First-principles data

We ran MACE-MPA-0 (machine-learned potential) on Ni3PdTe8 (C2/m) and found that its formation energy per atom is -0.3 eV per atom.
When LaZn2GeO (Cmcm) is calculated with DFT (r2SCAN), the formation energy per atom is -1.1 eV per atom.
When Ti4Ir2Si3Ge (Cm) is calculated with DFT (r2SCAN), the formation energy per atom is -0.9 eV per atom.
We ran DFT (PBEsol) on HgMg₃S₃Te (R3m, #160) and found that its formation energy per atom is -1.0 eV per atom.
When Li₄BaAs₂ (R3̄m, #166) is calculated with RPA@r2SCAN, the formation energy per atom is -1.0 eV per atom.
When MgBeSe₂ (I4̄2d, #122) is calculated with DFT (PBEsol), the formation energy per atom is -1.0 eV per atom.
When Ta2Ag9Ni (I4/mmm) (I4/mmm order with 56% unlike pairs) is calculated with hybrid DFT (HSE06) (remark: doubtful: it includes the strain energy of another functional's geometry), the formation energy per atom is 0.4 eV per atom.
We ran SevenNet-l3i5 (machine-learned potential) on Ti5Ru7 (P-3m1) and found that its formation energy per atom is -0.3 eV per atom.
We ran SCAN+rVV10 on NbZrW2C4 (Imma) (Imma order with 46% unlike pairs) (remark: doubtful: it includes the strain energy of another functional's geometry) and found that its formation energy per atom is -0.3 eV per atom.
We ran DFT (PBEsol) on TaNb₅W₄Mo₂ (I4mm, #107) and found that its formation energy per atom is -0.1 eV per atom.
We ran hybrid DFT (HSE06) on Rb₂KNF₆ (Fm3̄m, #225) and found that its formation energy per atom is -1.5 eV per atom.
We ran PET-OMat-S (machine-learned potential) on CoPdNi5 (Imm2) and found that its formation energy per atom is 0.0 eV per atom.
When PbCd₂SeTe₂ (I4/mmm, #139) is calculated with DFT (PBEsol), the formation energy per atom is -0.3 eV per atom.
When CdHg2ZnS4 (P1) is calculated with SevenNet-0 (machine-learned potential), the formation energy per atom is -0.4 eV per atom.
We ran DFT (r2SCAN) on CuNbS3 (C2/m) and found that its formation energy per atom is -0.7 eV per atom.
When V₃Mn₂Al (P4/mmm, #123) is calculated with DFT (r2SCAN), the formation energy per atom is -0.1 eV per atom.